{"compound": "amorphous Al2O3 film surface carrying 7.2 fluorine atoms per nm²", "system": "ligand transfer F* + AlCl(CH3)2 → CH3* + AlFCl(CH3), which hands CH3 to a top Al atom (originally bonded to 2 O and 2 F), 1.11 nm² cell", "method": "RPBE//r2SCAN+rVV10", "remark": "not checked against measurements; one patch of a glass that a learned potential made; the surface is metastable, as it has a lower form", "adsorption energy of the unreacted molecule (negative = exothermic) [eV]": -0.90, "overall reaction energy, separated reactants to separated products [eV]": -0.06, "E(adsorbed products) − E(separated reactants) [eV]": -0.44, "desorption energy of the volatile product [eV]": 0.38}
{"compound": "α-cristobalite SiO2(101) with 4.9 single silanols per nm²", "system": "surface O atom (bonded to Si, and to Si of the adsorbate; level with the adsorbate-free surface's top heavy atom) beside the adsorbed product of the step O-SiMe2(NMe2)* + O3 → O-SiMe2(NMeCH2-OOOH)* (earlier: SiMe2(NMe2)2 binds at O-H and loses NMe2 as HNMe2), coverage 0.61 per nm²", "method": "r2SCAN on r2SCAN+rVV10 geometries", "remark": "the product may have lower forms", "ground-state q_Bader(O) [e]": -1.63, "Bader charge on O in the core-hole state, including the charge of the hole [e]": -0.91}
{"compound": "cerium-doped tetragonal-phase Hf0.25Zr0.75O2 (P42/nmc), doping level 3.12% of cation sites", "system": "stress-free, one quasi-random Zr24Hf7CeO64 cell", "method": "HSE06", "remark": "the same calculation in r2SCAN+rVV10 missed its lab check", "mean static dielectric constant at fixed strain": 56.9, "lowest principal static dielectric constant at constant strain": 18.6, "intermediate principal clamped static permittivity ε^S": 75.2, "maximum principal value of the clamped static dielectric tensor (constant strain)": 77.0}
{"compound": "O vacancy near the interface of the (001) face of monoclinic HfO2 on amorphous SiO2", "system": "3.4 Å into the amorphous SiO2 from interface 1, at a site bonded to 2 Si, Fermi level at the VBM of monoclinic HfO2, against O2 molecules", "method": "HISS", "remark": "one site in one model; not checked against measurements", "E^f (q = +2) [eV]": 0.64, "E^f (q = +1) [eV]": 3.85, "E^f (q = 0) [eV]": 6.60, "E^f (q = -1) [eV]": 13.30, "E^f (q = -2) [eV]": 19.83}
{"compound": "reaction consuming 4 IrF6(g) and 11 SiH3CH3(g) and releasing 6 SiF4(g), 11 H2(g) and 11 CH4(g) per Ir4Si5(s) formed", "method": "CCSD(T) with measured sublimation enthalpies and rev-vdW-DF2's formation energy of the solid", "ΔrH(298 K) [eV]": -73.85}
{"compound": "wurtzite AlN with Zn on 16.7% of the cation sites and Ti on 16.7% of the cation sites", "system": "stress-free, one quasi-random Al32Zn8Ti8N48 cell, lowest unconstrained path found for polarization reversal in 48 formula units", "method": "LDA", "remark": "not checked against measurements", "ferroelectric switching barrier [meV per formula unit]": 84.9}
{"compound": "clean Si0.75Ge0.25(001)-2×1", "system": "band of the rock of SiH2 bonded to two Si (mixed with the wag of H bonded to two Si; motion of the slab's own bonds; the higher in wavenumber of 2 such; one mode per cell) at the reacting site after the step Si2H6(g) → Si2H5* + H* (at the two atoms of one dimer (bare Si and bare Si)), 2.4 nm² cell", "method": "r2SCAN+rVV10", "remark": "the product may have lower forms", "proportion of the band due to the named motion [%]": 26}
{"compound": "NH3(a) + I(a) → NH2(a) + HI(a) reaction on the Si-terminated (10-11) slab of hexagonal MoSi2", "method": "optB88-vdW//rev-vdW-DF2", "remark": "the same calculation in rev-vdW-DF2 missed its lab check; the surface itself rearranges", "barrier height from the separately adsorbed reactants [eV]": 1.49}